{"compound": "CaCo2SiGe", "space_group": "I4mm", "system": "V_{Ca}^{0}, 25-atom cell", "method": "DFT-LDA", "density of states within about 0.4 eV of the Fermi level [states/eV per atom]": 0.557}
{"compound": "Sc5RuPd4", "space_group": "P4/mmm", "method": "GGA-PBEsol", "density of states within about 0.4 eV of the Fermi level [states/eV per atom]": 0.582}
{"compound": "Ag5Cu4", "space_group": "I4/mmm", "method": "LDA (VWN)", "density of states within about 0.4 eV of the Fermi level [states/eV per atom]": 0.306}
{"compound": "InGa2Sb3", "space_group": "C2221", "method": "r²SCAN", "density of states within about 0.4 eV of the Fermi level [states/eV per atom]": 0.409}
{"compound": "Pt5In", "space_group": "P-62m", "system": "Fe_{Pt} (next to 2 In and 10 Pt), 1 in 30", "method": "r²SCAN", "density of states within about 0.4 eV of the Fermi level [states/eV per atom]": 0.863, "spin polarisation near the Fermi level [%]": -8.20, "net spin moment of the cell [μB]": 5.955, "largest spin moment on one atom [μB]": 3.570}
{"compound": "TiPdZn2", "space_group": "F-43m", "system": "Cu_{Pd}, 1 in 8", "method": "r²SCAN+SOC", "density of states within about 0.4 eV of the Fermi level [states/eV per atom]": 0.410}
{"compound": "MgAuAg3", "space_group": "C2/c", "system": "Cu substituting for Mg, 1 in 6", "method": "HSE", "density of states within about 0.4 eV of the Fermi level [states/eV per atom]": 0.228}
{"compound": "Y4GeBiSe2", "space_group": "P2/m", "system": "P_{Bi}, 1 in 4", "method": "DFT-LDA", "density of states within about 0.4 eV of the Fermi level [states/eV per atom]": 0.273}
{"compound": "Pt5GaAs", "space_group": "P4/mmm", "system": "Sn_{As}, 1 in 4", "method": "r²SCAN", "density of states within about 0.4 eV of the Fermi level [states/eV per atom]": 0.288}
{"compound": "MnNi5P", "space_group": "P4/mmm", "method": "HSE", "density of states within about 0.4 eV of the Fermi level [states/eV per atom]": 0.280, "spin polarisation near the Fermi level [%]": -6.55, "largest spin moment on one atom [μB]": 4.143}
{"compound": "CaMgAu2", "space_group": "P4/mmm", "system": "neutral Mg vacancy, 32-atom cell", "method": "HSEsol", "density of states within about 0.4 eV of the Fermi level [states/eV per atom]": 0.343}
{"compound": "Hf3Zr3In", "space_group": "P63/m", "method": "r²SCAN", "density of states within about 0.4 eV of the Fermi level [states/eV per atom]": 0.933}
{"compound": "HfTiNb6", "space_group": "Cmmm", "system": "Ta_{Nb} (next to 2 Hf, 10 Nb and 2 Ti), 1 in 24", "method": "GGA-PBEsol", "density of states within about 0.4 eV of the Fermi level [states/eV per atom]": 1.490}
{"compound": "HfZr2S2Te4", "space_group": "Cm", "method": "optB88-vdW", "density of states within about 0.4 eV of the Fermi level [states/eV per atom]": 0.260}
{"compound": "Ir3InAl2", "space_group": "P4/mmm", "system": "Si_{In}, 1 in 4", "method": "WC", "remark": "doubtful", "density of states within about 0.4 eV of the Fermi level [states/eV per atom]": 0.243}
{"compound": "Ca2Mg3Y", "space_group": "P4/mmm", "system": "In_{Mg} (14-fold site), 1 in 12", "method": "HSE", "density of states within about 0.4 eV of the Fermi level [states/eV per atom]": 0.671}
{"compound": "Y2Pt3Pd3", "space_group": "Pmmm", "system": "Ag_{Pt} (site 3 of 3), 1 in 12", "method": "HSE", "density of states within about 0.4 eV of the Fermi level [states/eV per atom]": 0.363}
{"compound": "Sc2IrCo", "space_group": "P4/mmm", "system": "V_{Sc}^{0}, 32-atom cell", "method": "GGA-PBEsol", "density of states within about 0.4 eV of the Fermi level [states/eV per atom]": 0.500, "largest spin moment on one atom [μB]": 0.000}
{"compound": "Ta2Se", "space_group": "P4/nmm", "method": "HSE06+D3(BJ)", "density of states within about 0.4 eV of the Fermi level [states/eV per atom]": 0.385}
{"compound": "Hf3Zr5N8", "space_group": "P-1", "method": "r²SCAN", "density of states within about 0.4 eV of the Fermi level [states/eV per atom]": 0.300}
{"compound": "Pd4Cu3As", "space_group": "I4/mmm", "system": "Ga_{As}, 1 in 4", "method": "HSE", "density of states within about 0.4 eV of the Fermi level [states/eV per atom]": 0.269}
{"compound": "gamma-MoC", "space_group": "P-6m2", "method": "MS-PBEl", "density of states within about 0.4 eV of the Fermi level [states/eV per atom]": 0.221}
{"compound": "L12 titanium trialuminide", "space_group": "Pm-3m", "method": "OFR2", "density of states within about 0.4 eV of the Fermi level [states/eV per atom]": 0.557}
{"compound": "Ga2PSb", "space_group": "C2/m", "method": "vdW-DF2", "density of states within about 0.4 eV of the Fermi level [states/eV per atom]": 0.413}